* Li2NbOF5 [C2]: r²SCAN shifted to the HSE06 gap long-wavelength refractive index 1.46, ε_inf 2.13, index of refraction n for 589 nm light 1.47, optical birefringence (λ → ∞) 0.118, refractive-index anisotropy at 589 nm 0.127, Abbe no. 50
* gold(II) sulfate [C2/c]: r²SCAN shifted to the HSE06 gap long-wavelength refractive index 1.89, ε_inf 3.58, index of refraction n for 589 nm light 2.04, optical birefringence (λ → ∞) 0.222, refractive-index anisotropy at 589 nm 0.344, energy at which direct absorption first reaches 1 per micrometre 2.47 eV
* C10H12BrNO3S [P21]: r²SCAN+rVV10 shifted to the HSE06 gap long-wavelength refractive index 1.72, ε_inf 2.95, index of refraction n for 589 nm light 1.75, optical birefringence (λ → ∞) 0.199, refractive-index anisotropy at 589 nm 0.230, Abbe no. 30
* TcH2Br6 [C2/c]: r²SCAN+rVV10 shifted to the HSE06 gap long-wavelength refractive index 2.13, ε_inf 4.54, index of refraction n for 589 nm light 2.33, optical birefringence (λ → ∞) 0.148, refractive-index anisotropy at 589 nm 0.178, energy at which direct absorption first reaches 1 per micrometre 2.45 eV
* Na2IrCuH6 [P-3m1]: r²SCAN shifted to the HSE06 gap long-wavelength refractive index 1.95, ε_inf 3.81, index of refraction n for 589 nm light 2.03, optical birefringence (λ → ∞) 0.318, refractive-index anisotropy at 589 nm 0.396, energy at which direct absorption first reaches 1 per micrometre 2.90 eV
* Cs2MnVS4 [Fddd]: r²SCAN+rVV10 shifted to the HSE06 gap long-wavelength refractive index 2.11, ε_inf 4.45, index of refraction n for 589 nm light 2.43, optical birefringence (λ → ∞) 0.351, refractive-index anisotropy at 589 nm 0.916, energy at which direct absorption first reaches 1 per micrometre 2.25 eV
* NaLiNpSe3 [P21/m]: r²SCAN+rVV10 shifted to the HSE06 gap long-wavelength refractive index 2.50, ε_inf 6.23, index of refraction n for 589 nm light 3.04, optical birefringence (λ → ∞) 0.221, refractive-index anisotropy at 589 nm 0.523, energy at which direct absorption first reaches 1 per micrometre 2.09 eV
* Zn2TaMoO6 [P21/m]: r²SCAN+U shifted to the HSE06 gap long-wavelength refractive index 2.31, ε_inf 5.35, index of refraction n for 589 nm light 2.44, optical birefringence (λ → ∞) 0.127, refractive-index anisotropy at 589 nm 0.184, energy at which direct absorption first reaches 1 per micrometre 2.85 eV
* RbCr(SeO4)2 [P-3]: r²SCAN shifted to the HSE06 gap long-wavelength refractive index 1.71, ε_inf 2.93, index of refraction n for 589 nm light 1.73, optical birefringence (λ → ∞) 0.011, refractive-index anisotropy at 589 nm 0.012, Abbe no. 46
* Rb3CrF6 [Fm-3m]: r²SCAN+U shifted to the HSE06 gap long-wavelength refractive index 1.45, ε_inf 2.10, index of refraction n for 589 nm light 1.46, Abbe no. 86, energy at which direct absorption first reaches 1 per micrometre 8.63 eV, calculated optical absorption onset relative to Eg 2.59 eV
* Li2CeMoO4 [I-4m2]: r²SCAN+U shifted to the HSE06 gap long-wavelength refractive index 2.00, ε_inf 3.99, index of refraction n for 589 nm light 2.05, optical birefringence (λ → ∞) 0.029, refractive-index anisotropy at 589 nm 0.039, energy at which direct absorption first reaches 1 per micrometre 2.66 eV
* NaTlMgCl6 [P-31c]: r²SCAN+rVV10 shifted to the HSE06 gap long-wavelength refractive index 1.82, ε_inf 3.33, index of refraction n for 589 nm light 1.88, optical birefringence (λ → ∞) 0.041, refractive-index anisotropy at 589 nm 0.049, Abbe no. 21
* C12H13NO8 [P-1]: r²SCAN+rVV10 shifted to the HSE06 gap long-wavelength refractive index 1.70, ε_inf 2.88, index of refraction n for 589 nm light 1.73, optical birefringence (λ → ∞) 0.277, refractive-index anisotropy at 589 nm 0.316, Abbe no. 24
* Li2InCrO4 [I-4m2]: r²SCAN+U shifted to the HSE06 gap long-wavelength refractive index 1.95, ε_inf 3.80, index of refraction n for 589 nm light 1.99, optical birefringence (λ → ∞) 0.004, refractive-index anisotropy at 589 nm 0.002, Abbe no. 34
* Sr3Ag2Fe2O5S2 [I4/mmm]: r²SCAN shifted to the HSE06 gap long-wavelength refractive index 2.42, ε_inf 5.84, index of refraction n for 589 nm light 2.64, optical birefringence (λ → ∞) 0.040, refractive-index anisotropy at 589 nm 0.003, energy at which direct absorption first reaches 1 per micrometre 2.56 eV
* neodymium oxysulfide [P-3m1]: r²SCAN shifted to the HSE06 gap long-wavelength refractive index 2.18, ε_inf 4.76, index of refraction n for 589 nm light 2.24, optical birefringence (λ → ∞) 0.002, refractive-index anisotropy at 589 nm 0.000, Abbe no. 27